DFT results

At the HSE06 level, an O vacancy with added 2 H near the interface of amorphous La2O3 on amorphous SiO2 (1.6 Å into the amorphous SiO2 from interface 1) (remark: one site in one model; the passivant doesn't stay bonded at the defect; the defect moves or rebonds away from this site; an unsure charge correction; its depth differs with its charge; this method missed its lab check) shows a thermodynamic charge-state transition energy (+4/0) measured from the valence band top of amorphous La$_2$O$_3$ of 2.80 eV.
At the r²SCAN level, hydrogen interstitial near the heterointerface of an amorphous La$_2$O$_3$ film on amorphous HfO$_2$ (3.8 Å into the amorphous HfO2 from interface 1, bonded to 1 O at charge +1, bonded to 2 Hf + 2 La at charge -1) (remark: one site in one model; a metastable level in HSE06; its depth differs with its charge; the same calculation in HSE06 missed its lab check) shows a thermodynamic charge-state transition energy (0/-1) measured from the valence band top of amorphous La$_2$O$_3$ of 0.54 eV.